Calculated properties

Compound, Case, Functional, Closest S-Rh separation at the solute atom [Å], QTAIM charge of the S solute [e], Voronoi volume of the S solute [Å^3]
S segregated at the Σ3 (112)[1-10] symmetric tilt grain boundary in fcc Rh, "optimal segregation site, A = 0.71 nm² per solute atom", r²SCAN, 2.17, -0.32, 10.4